Computed values

Task: estimate the scalar-relativistic r2SCAN result for an isolated pair of neutral Cu and Y atoms (lowest electronic state found, relative to the separate atoms) (remark: not checked against measurements).
Answer: interaction energy (1.2 Å apart) 44.19 eV, interaction energy (1.3 Å apart) 27.50 eV, interaction energy (1.4 Å apart) 16.95 eV, interaction energy (1.5 Å apart) 10.31 eV, interaction energy (1.6 Å apart) 6.126 eV and interaction energy (1.8 Å apart) 1.637 eV

Q: What does B2GP-PLYP-D3(BJ)//ωB97X-D3(BJ) give for electron-impact ion-pair formation from gas-phase W(CO)(N$_2$) producing W(N$_2$)⁻ and CO⁺ (remark: not checked against measurements; a ground state's spin is unsure)?
A: The thermochemical threshold energy at 0 K is 14.60 eV.

Task: estimate the HSE06-D3(BJ)//r2SCAN+rVV10 result for the ligand transfer O* + SF4 → O-SF3* + F*, which hands F to a top Cu atom (originally bonded to 1 O) on unpassivated Cu$_2$O(111) surface (simulation cell with a 1.24 nm² cross-section parallel to the surface) (remark: not checked against measurements; a barrierless path may exist; much of the barrier may be the way back from a partly reacted state).
Answer: activation barrier (from the adsorbed state) 0.86 eV and transition-state energy (relative to the separated reactants) -0.08 eV

Q: What does ωB97M-V//ωB97X-D3(BJ) give for the gas-phase reaction SiCl3(CH2CH2CH3) + cyclo[OSiH2OSiH2OSiH2OSiH2] → SiCl2(CH2CH2CH3)(OSiH2OSiH2OSiH2OSiH2Cl) (second reactant: a molecular model of a siloxane ring of four Si; surface modeled: silica) (remark: not checked against measurements; part of the path wasn't followed, so the barrier may be higher)?
A: The activation enthalpy at 298 K (from separated reactants, singlet path) is 99.4 kJ/mol.